DFT results

An O atom (bonded to 3 Ga; to 4 Ga without the defect; 2.64 Å from the defect) at an O vacancy with one H 2.8 Å away (charge -1; as H on metal; the missing O was bonded to 3 Ga; the metals nearest to the vacant site are Ga at 1.5 Å, Ga at 1.6 Å, Ga at 2.3 Å, Ga at 2.9 Å and Ga at 3.1 Å) in Ga-Zn-O in the amorphous phase (Ga:Zn at. ratio 5:1) was studied in r2SCAN (remark: not checked against measurements; a learned potential made the glass; metals trap two of the electrons; without the cell's charged background, about 0.2 eV higher per unit of positive charge; with the core hole its sign may differ), where its O 1s binding energy shift without final-state effects, relative to the O average in the defect-free film equals 0.04 eV and its O 1s BE shift (initial state only, same atom, defective minus pristine) equals 0.08 eV. the dissociation of adsorbed AlClF<sub>2</sub> into adsorbed AlF<sub>2</sub> and Cl on the Al/Ru-terminated RuAl(110) surface was studied in optB88-vdW//rev-vdW-DF2 (remark: this method puts whole depositions too far uphill), where its reaction energy with each species adsorbed separately equals 0.05 eV.